Within r2SCAN, a Pt–H defect pair (Pt_Si–H_i) in Si (charge state -1, C1 symmetry, close to Cs) (remark: the ground state's spin is unsure) is found to have a H–Pt bond length at the defect (64-site supercell, single k-point) of 1.612 Å and a total magnetic moment (spin contribution) of 0 Bohr magnetons.